r²SCAN run on CaAg4P2 (Cmmm) finished: E_form = -0.3 eV per atom
PBEsol run on ordered Cd2Zr0.25Ti0.75O4 (P2) finished: E_form = -2.0 eV per atom
BEEF-vdW run on Pd3C (R-3c) (remark: doubtful: it includes the strain energy of another functional's geometry) finished: E_form = 0.2 eV per atom
PET-MAD-S 1.6+D3(BJ) (machine-learned potential) run on Zn4SeSTe2 (I-4) finished: E_form = -0.7 eV per atom
rVV10 run on NbNi2Te2Se (P21/m) finished: E_form = -0.4 eV per atom
PET-OMat-S (machine-learned potential) run on ZnIn2Se4 (P-42m) finished: E_form = -0.6 eV per atom
SevenNet-l3i5 (machine-learned potential) run on Sr4Ag3AuBi4 (P-43m) finished: E_form = -0.6 eV per atom
PBEsol run on Fe3Ga2SiGe3 (Cmcm) finished: E_form = -0.2 eV per atom
SevenNet-0 (machine-learned potential) run on MgLaCu2 (P63/mmc) (remark: doubtful: it relaxed to a cell whose proportions differ from the given one's by over 8%) finished: E_form = -0.2 eV per atom
BEEF-vdW run on RhSn2 (I4/mcm) (remark: doubtful: it includes the strain energy of another functional's geometry) finished: E_form = -0.4 eV per atom
LDA run on U2SbAsSe2 (P21/m) (remark: doubtful: it includes the strain energy of another functional's geometry) finished: E_form = -0.8 eV per atom
SCAN run on Mg3Zn4Cd2Se9 (Cm) (remark: doubtful: it includes the strain energy of another functional's geometry) finished: E_form = -1.0 eV per atom
MS2 run on KTlInF7 (Amm2) (remark: doubtful: it includes the strain energy of another functional's geometry) finished: E_form = -2.3 eV per atom
optB88-vdW run on MoPt3 (P63/mmc) (remark: doubtful: it includes the strain energy of another functional's geometry) finished: E_form = -0.2 eV per atom
MACE-MPA-0+D3(BJ) (machine-learned potential) run on In6GaP3As4 (R3m) finished: E_form = -0.2 eV per atom
optB88-vdW run on ordered In0.625Ga0.375Se (Pm) (remark: doubtful: it includes the strain energy of another functional's geometry) finished: E_form = -0.5 eV per atom
PBEsol run on Na4CdHgSn2Se8 (P-42m) finished: E_form = -0.7 eV per atom
MACE-MPA-0+D3(BJ) (machine-learned potential) run on ordered Hf0.6Zr0.4S0.4Se1.6 (Cm) finished: E_form = -1.4 eV per atom
PET-MAD-S 1.6 (machine-learned potential) run on V2SiN2S2 (P-6m2) finished: E_form = -1.0 eV per atom
r²SCAN run on InGa6P2N2Sb3 (Cm) finished: E_form = -0.1 eV per atom
rSCAN run on Au4In5Sn3 (R3m) (remark: doubtful: it includes the strain energy of another functional's geometry) finished: E_form = -0.2 eV per atom
PET-OMat-S (machine-learned potential) run on MnNiP (P4/nmm) finished: E_form = -0.5 eV per atom
rMS-RPBEl run on YScGe2 (Pmc21) (remark: doubtful: it includes the strain energy of another functional's geometry) finished: E_form = -0.9 eV per atom
HSE06 run on ordered Hg0.25Mg0.75Te (Pmm2) finished: E_form = -0.8 eV per atom
HSE06 run on BaLa2SnO6 (P21/c) finished: E_form = -2.8 eV per atom
r²SCAN run on ordered TaW0.5Mo0.5 (P4mm) finished: E_form = -0.1 eV per atom
r²SCAN run on La2OS2 (Cmc21) finished: E_form = -3.0 eV per atom
r²SCAN run on Y3RhO7 (C2221) (remark: doubtful: it includes the strain energy of another functional's geometry) finished: E_form = -3.0 eV per atom
HSE06 run on CsTaP2O8 (C2/m) finished: E_form = -2.7 eV per atom
PBEsol run on Cd2HgO3 (Imm2) finished: E_form = -0.8 eV per atom
HSE06 run on Ge5Si4C (R3m) (remark: doubtful: it includes the strain energy of another functional's geometry) finished: E_form = 0.3 eV per atom
r²SCAN+SOC run on Hf2WSi2 (P4/mbm) (remark: doubtful: it includes the strain energy of another functional's geometry) finished: E_form = -0.7 eV per atom